DFT results

1. clean Mo(110) surface, surface Mo atom (bonded to 10 Mo, and to O, C and Cu of the adsorbate; level with the adsorbate-free surface's top heavy atom) beside the adsorbed product of the step Cu(acac)2 → Cu(acac)* + acac*, adsorption density 0.89 nm⁻²: r2SCAN+rVV10 (remark: the product may have lower forms) shortest bond length Mo-Mo 2.59 Å, longest bond length Mo-Mo 3.25 Å, bond length Mo-O (to the adsorbate) 2.10 Å, bond length Mo-C (to the adsorbate) 2.44 Å, bond length Mo-Cu (to the adsorbate) 2.59 Å